compound; space group; case; functional; result
EuY2Ni9Ga6; P6/mmm; -; PBE+U; largest spin moment on one atom 6.730 μB
NaCrSn2O6; C2/c; -; r2SCAN; largest spin moment on one atom 2.910 μB
TiSTe; P-6m2; -; HSE06; largest spin moment on one atom 0.317 μB
Bi₂FeAlO₆; R3, No. 146; -; RPBE; largest spin moment on one atom 4.023 μB
Gd₂FeGa₇; P4mm, No. 99; -; PBE+U; largest spin moment on one atom 6.940 μB
Mn₂Ir₅GeP₂; Pbam, No. 55; -; PBE; largest spin moment on one atom 3.860 μB
Cs₂V₂O₅F₂; C2/c, No. 15; -; PBE+U; largest spin moment on one atom 0.000 μB
FeCr2O4; Fd-3m; +1% biaxial strain in the (001) plane; PBEsol; "largest spin moment on one atom 3.031 μB; energy relative to the unstrained cell 1.574 meV/atom; mean in-plane stress, positive in tension 2.429 GPa"
Nb₂CrO₆; P4₂/mnm, No. 136; -; PBE+U; largest spin moment on one atom 3.170 μB
MnSnO3; R3c; -; r2SCAN; largest spin moment on one atom 4.483 μB
MnCu4Ni3O8; R-3m; -; PBE+U; largest spin moment on one atom 4.320 μB
CsLiCoF₄; P4/mmm, No. 123; -; r²SCAN+rVV10; largest spin moment on one atom 2.521 μB